Task: estimate the DD-RSH-CAM with spin-orbit coupling result for SrThP2 (P63/mmc).
Answer: calculated DD-RSH-CAM minimum direct gap minus fundamental gap 0.17 eV

Task: estimate the DD-RSH-CAM result for Ca2V2O7 (P-1).
Answer: calculated DD-RSH-CAM minimum direct gap minus fundamental gap 0.04 eV

Task: estimate the DD-RSH-CAM with spin-orbit coupling result for PbGeS2 (Pmc21, No. 26).
Answer: calculated DD-RSH-CAM minimum direct gap minus fundamental gap 0.40 eV

Q: What does DD-RSH-CAM with spin-orbit coupling give for SnZn2SiP4 (I-4, No. 82)?
A: The calculated DD-RSH-CAM minimum direct gap minus fundamental gap is 0.16 eV.

Task: estimate the DD-RSH-CAM with spin-orbit coupling result for BeAg2GeSe4 (I-4, No. 82).
Answer: calculated DD-RSH-CAM minimum direct gap minus fundamental gap 0.01 eV

Q: What does DD-RSH-CAM with spin-orbit coupling give for BaZnB2O5 (C2)?
A: The calculated DD-RSH-CAM minimum direct gap minus fundamental gap is 0.45 eV.

Q: What does DD-RSH-CAM with spin-orbit coupling give for Ag2SiS3 (Cmc21, No. 36)?
A: The calculated DD-RSH-CAM minimum direct gap minus fundamental gap is 0.46 eV.

Q: What does DD-RSH-CAM with spin-orbit coupling give for LiSb3O4I2 (Amm2)?
A: The calculated DD-RSH-CAM minimum direct gap minus fundamental gap is 0.48 eV.

Q: What does DD-RSH-CAM with spin-orbit coupling give for AlZn2O2N (Cmc21, No. 36)?
A: The calculated DD-RSH-CAM minimum direct gap minus fundamental gap is 0.00 eV.

Task: estimate the DD-RSH-CAM with spin-orbit coupling result for AlAuCd2S4 (I-42m, No. 121).
Answer: calculated DD-RSH-CAM minimum direct gap minus fundamental gap 0.01 eV

Q: What does DD-RSH-CAM with spin-orbit coupling give for AlMg2AgS4 (I-42m, No. 121)?
A: The calculated DD-RSH-CAM minimum direct gap minus fundamental gap is 0.20 eV.

Task: estimate the DD-RSH-CAM with spin-orbit coupling result for ZrBa4O6 (R-3c, No. 167).
Answer: calculated DD-RSH-CAM minimum direct gap minus fundamental gap 0.00 eV

Task: estimate the DD-RSH-CAM with spin-orbit coupling result for InAlSb2 (P-4m2).
Answer: calculated DD-RSH-CAM minimum direct gap minus fundamental gap 0.00 eV

Task: estimate the DD-RSH-CAM with spin-orbit coupling result for Mg3SeS2 (Cc, No. 9).
Answer: calculated DD-RSH-CAM minimum direct gap minus fundamental gap 0.00 eV

Task: estimate the DD-RSH-CAM with spin-orbit coupling result for SnMgCs2Te4 (I-42m, No. 121).
Answer: calculated DD-RSH-CAM minimum direct gap minus fundamental gap 0.62 eV

Task: estimate the DD-RSH-CAM with spin-orbit coupling result for Sn2MgO3 (Pnma, No. 62).
Answer: calculated DD-RSH-CAM minimum direct gap minus fundamental gap 0.44 eV